Simulation summary

| Compound | System | Functional | Remark | Result |
|---|---|---|---|---|
| surface reaction SiH2Cl2_ad → SiHCl2_ad + H_ad on Si-terminated WSi2(112) (tetragonal phase) in the presence of 18.5 coadsorbed W per nm² | surface cell area 1.24 nm² | r2SCAN+rVV10//rev-vdW-DF2 | the same calculation in rev-vdW-DF2 missed its lab check on clean surfaces' barriers; the surface itself rearranges; an adsorbed state may be short-lived; it may split as it lands; the layer is metastable; only an estimate, as no saddle converged; a reactant or product has no intact minimum; further bonds break past the saddle | activation barrier from the adsorbed reactant 0.01 eV |
| reaction PtCl2(CO)2* → PtCl(CO)2* + Cl* on Si-terminated PtSi(011) (axes b < a < c) precovered with 5.7 Cl per nm² | surface cell area 1.58 nm² | optB88-vdW//rev-vdW-DF2 | the same calculation in rev-vdW-DF2 missed its lab check on clean surfaces' barriers; the saddle has no imaginary mode on a rigid slab; the surface itself rearranges; the saddle is mainly another motion than the bond's breaking | activation barrier from the adsorbed reactant 1.45 eV; energy of the transition state relative to the gas-phase reactant 0.87 eV |
| SiHC(CH3)(NCH3)2* → SiC(CH3)(NCH3)2* + H* on the Ni/Si-terminated NiSi(010) surface (lattice parameters b < a < c) | - | r2SCAN+rVV10//rev-vdW-DF2 | the same calculation in rev-vdW-DF2 missed its lab check; the surface itself rearranges | activation barrier from the adsorbed reactant 0.44 eV |
| reaction SiHCl3* → SiHCl2* + Cl* on Si-terminated NiSi2(111) precovered with 5.2 CH2CHCH2 per nm² | surface cell area 1.15 nm² | r2SCAN+rVV10//rev-vdW-DF2 | the same calculation in rev-vdW-DF2 missed its lab check on clean surfaces' barriers; the surface itself rearranges; the layer has a lower arrangement that the search missed; the search may have missed a lower arrangement of the layer; the barrier may be too low, as DFT didn't follow the whole path | activation barrier from the adsorbed reactant 2.49 eV; reverse activation barrier from the separately adsorbed products 2.45 eV |
| the reaction CH3CH2CH2* → CH3CH2CH* + H* on Si/Ti-terminated Ti5Si3(0001) | - | r2SCAN+rVV10//rev-vdW-DF2 | the same calculation in rev-vdW-DF2 missed its lab check; run without spin, with rev-vdW-DF2's change with spin added; the program warned about an electronic state; the barrier may be too low, as DFT didn't follow the whole path | activation barrier from the adsorbed reactant 1.06 eV |
| reaction Rh(EtCp)(cod)* → Rh(cyclo[C(CHCH3)CHCHCHCH])(cod)* + H* on Rh(211) precovered with 11.2 H per nm² | 1.78 nm² cell, cod: 1,5-cyclooctadiene | RPBE//rev-vdW-DF2 | an adsorbate's ring lies on the surface, and has nearly left its metal; the reactant is unbound in this method, so this means little | activation barrier from the adsorbed reactant 0.80 eV |
| reaction Hf(NH2)CpCl* → Hf(NH2)(Cp)* + Cl* on Hf/N-terminated HfN(100) | - | optB88-vdW//rev-vdW-DF2 | the same calculation in rev-vdW-DF2 missed its lab check | activation barrier from the adsorbed reactant 0.43 eV |
| transfer of one chlorine atom from NiCl2* to the surface, leaving NiCl*, on Al/Ni-terminated NiAl(110) at an initial coverage of 12.8 Al* per nm² | surface cell area 0.94 nm² | rev-vdW-DF2 | this method missed its lab check on clean surfaces' barriers; it may split as it lands | activation barrier from the adsorbed reactant 0.62 eV |